DFT results

Br2Pb3S2 (R-3m) by HSE06 -> computed minimum direct band gap 1.61 eV
calcium carbide (C2/m) by r²SCAN -> ΔH_f -0.13 eV/atom [experimental value: CaC2 (C11, I4/mmm): formation enthalpy = -59.8 kJ/mol (298 K)]
Br3NbRb (P63/mmc) by GGA-PBE -> V/N 31.9 Å3/atom
GaO4Ru (P21/c) by r²SCAN -> net magnetization 0.00 Bohr magnetons per atom
CrO2Tl (R-3m) by GGA-PBEsol -> ΔH_f -1.41 eV/atom
K2TlBi (P63mc) by GGA-PBE -> V/N 41.6 Å3/atom
Cl6CoCs2Li (P-3m1) by HSE06 -> computed E_g 3.49 eV
BaKMo2O6 (F-43m) by PBE+U -> net magnetization 0.00 Bohr magnetons per atom
AuLi3Na2S3 (C2/m) by r²SCAN -> ρ 3.51 g/cc, crystal binding energy relative to isolated atoms 3.33 eV/atom
thenardite-type cadmium orthosilicate by r2SCAN+rVV10 -> ρ 6.08 g/cc, ΔE vs. competing phases -16 meV atom⁻¹, crystal binding energy relative to isolated atoms 4.81 eV/atom
B4NiYb (Pbam) by r²SCAN -> net magnetization 0.00 Bohr magnetons per atom
ZnCoCr4S8 (F-43m) by r²SCAN -> V/N 17.6 Å3/atom
BeF7ScSr (P21/m) by DD-r2SCANH with spin-orbit coupling -> computed E_g 13.03 eV
Cs6Fe4O9 (C2) by r²SCAN -> net magnetization 0.00 Bohr magnetons per atom
B3NaS (P4/mbm) by GGA-PBE -> ρ 2.15 g/cc, crystal binding energy relative to isolated atoms 4.93 eV/atom
C5MoTi4 (I4/m) by r²SCAN -> ρ 5.71 g/cc, crystal binding energy relative to isolated atoms 7.07 eV/atom, total DOS at the Fermi energy 0.28 per eV per atom